First-principles data

| compound | case | theory | remark | elastic stiffness C44 [GPa] | elastic stiffness C55 [GPa] | elastic stiffness C66 [GPa] |
|---|---|---|---|---|---|---|
| polar o-Hf0.5Zr0.5O2 with 3.12% of the cations replaced by Sr and 1.56% of the O sites left vacant as compensation | (111) thin film under +1% epitaxial strain, equal biaxial, one Zr16Hf15SrO63 SQS supercell, single-domain, Cartesian 1 along the longest lattice vector of the polar cell, 3 along +P with fluorite as the zero of polarization | LDA | not checked against measurements | 85 | 82 | 116 |
| polar orthorhombic (Pca21) Hf0.5Zr0.5O2 with Al on 12.5% of the cation sites and W on 6.25% of the cation sites | stress-free, one quasi-random Hf13Zr13Al4W2O64 cell, single domain, axis 1 the long one and 3 along the polarization as counted from fluorite | LDA | not checked against measurements | 75 | 67 | 113 |